{"compound": "tetragonal AcCuOTe", "space_group": "#129", "system": "+1% biaxial strain in the (001) plane", "method": "r²SCAN", "lowest optical phonon at the zone centre (negative if imaginary) [cm⁻¹]": -25.16, "mean electronic relative permittivity": 7.409, "long-wavelength refractive index (mean over directions)": 2.722}
{"compound": "ScAl3N4", "space_group": "Amm2", "system": "at 4 GPa", "method": "HSE", "computed band gap [eV]": 4.13}
{"compound": "monoclinic Ca3In6Bi2Sb", "space_group": "#12", "method": "LDA", "formation energy [eV per atom]": -0.47}
{"compound": "tetragonal MoPt", "space_group": "#123", "method": "PET-OMAD-S (machine-learned potential)", "elastic constant C44 [GPa]": 182.5, "Poisson's ratio (Hill average)": 0.269, "longitudinal speed of sound in a polycrystal [km/s]": 5.496, "transverse speed of sound in a polycrystal [km/s]": 3.090, "elastic Debye temperature [K]": 416.4}
{"compound": "cubic Zn6ZrO8", "space_group": "#225", "method": "r²SCAN", "static dielectric constant": 26.8}
{"compound": "monoclinic Ba4SrAu2S7O", "space_group": "#8", "system": "-1.5% biaxial strain in the (100) plane", "method": "HSE", "longest distance from Ba to its first shell of neighbours [Å]": 3.498}
{"compound": "Ru2Ge3", "space_group": "P-4c2", "method": "PET-OMat-S (machine-learned potential)", "remark": "without LO-TO splitting", "highest zone-center phonon [cm⁻¹]": 313}
{"compound": "tetragonal ordered Sn0.25Ge0.75Se2", "space_group": "#81", "method": "PET-MAD-S 1.6 (machine-learned potential)", "bulk modulus [GPa]": 19}
{"compound": "monoclinic Rb2Li2ThO4", "space_group": "#12", "system": "+2.25% biaxial strain in the (010) plane, other dimensions held", "method": "r²SCAN", "energy relative to the unstrained cell [meV/atom]": 6.479, "mean in-plane stress, positive in tension [GPa]": 2.683}
{"compound": "rhombohedral SrCO3 (strontium carbonate)", "space_group": "#160", "system": "+1.5% uniaxial strain along [0001], other dimensions held", "method": "SevenNet-0 (machine-learned potential)", "energy relative to the unstrained cell [meV/atom]": 0.452, "uniaxial stress, positive in tension [GPa]": 0.714}
{"compound": "rhombohedral Ga3Al2N3P2", "space_group": "#160", "system": "on the lattice of Ga3Al2N3As2", "method": "HSE", "computed band gap [eV]": 0.00}
{"compound": "rhombohedral In4GaP3Sb2", "space_group": "#160", "system": "+1.6% biaxial strain in the (11-20) plane, other dimensions held", "method": "r²SCAN", "computed band gap [eV]": 0.00}
{"compound": "ScAl2N3", "space_group": "I-4m2", "system": "+1% uniaxial strain along [001]", "method": "GGA-PBEsol", "energy relative to the unstrained cell [meV/atom]": 0.482, "uniaxial stress, positive in tension [GPa]": 1.379}
{"compound": "zinc-blende gallium nitride", "system": "-2.4% biaxial strain in the (001) plane", "method": "WC", "energy relative to the unstrained cell [meV/atom]": 11.71, "mean in-plane stress, positive in tension [GPa]": -6.505}
{"compound": "MoCd4", "space_group": "Im-3m", "method": "WC", "formation energy [eV per atom]": 0.74}
{"compound": "wurtzite beryllium selenide", "space_group": "#186", "system": "+3% biaxial strain in the (11-20) plane, other dimensions held", "method": "PET-OMat-S (machine-learned potential)", "energy relative to the unstrained cell [meV/atom]": 17.52, "mean in-plane stress, positive in tension [GPa]": 5.022}
{"compound": "SrLa2HfO6", "space_group": "R-3", "method": "HSE", "computed band gap [eV]": 5.49}
{"compound": "monoclinic Mn5Mo", "space_group": "#12", "method": "PET-OMat-S (machine-learned potential)", "bulk modulus [GPa]": 147}
{"compound": "tetragonal ordered In0.75Ga0.25N", "space_group": "#115", "method": "HSE", "computed band gap [eV]": 0.71}
{"compound": "Zr2Zn2GaGe", "space_group": "P-6m2", "method": "r²SCAN", "volume [Å³ per atom]": 17.0}
{"compound": "tetragonal Li2ZnSiS4", "space_group": "#121", "method": "GGA-PBEsol", "elastic constant C13 [GPa]": 34.89, "elastic constant C33 [GPa]": 68.48, "elastic constant C44 [GPa]": 19.88, "Poisson's ratio (Hill average)": 0.315, "longitudinal speed of sound in a polycrystal [km/s]": 5.512, "transverse speed of sound in a polycrystal [km/s]": 2.863}
{"compound": "cubic GeP2 (germanium diphosphide)", "space_group": "#205", "method": "vdW-DF3-opt2", "density of states within about 0.4 eV of the Fermi level [states/eV per atom]": 0.274}
{"compound": "rhombohedral MnMgC2O6", "space_group": "#148", "method": "mBJ", "largest spin moment on one atom [μB]": 4.610}
{"compound": "D022 vanadium trialuminide", "space_group": "#139", "method": "r²SCAN+SOC", "density of states within about 0.2 eV of the Fermi level [states/eV per atom]": 0.209}